When Li9Zn2 [C2/m] is calculated with r2SCAN+rVV10 (remark: doubtful: it includes the strain energy of another functional's geometry), the energy of formation is -0.04 eV per atom.

When Y3CoZn2 [P4/mmm] is calculated with optPBE-vdW (remark: doubtful: the average over energy may be far from the value at the Fermi level itself, and can even change the other way), the density of states within about 0.2 eV of the Fermi level is 0.771 states/eV per atom.

We ran DFT-LDA on PbGe3C2 [P3m1] (-1.5% biaxial strain in the (11-20) plane) and found that its density of states within about 0.2 eV of the Fermi level is 0.122 states/eV per atom.

We ran r2SCAN meta-GGA on CdMg2Ti [P4/mmm] and found that its energy of formation is 0.05 eV per atom.